TaTiC (Pmmn) | DFT (LDA) | DOS near E_F (about ±0.2 eV) 0.610 states/eV per atom
Mo2Rh3RuSi2 (I4mm) | DFT (PBEsol) | volume 13.3 Å3/atom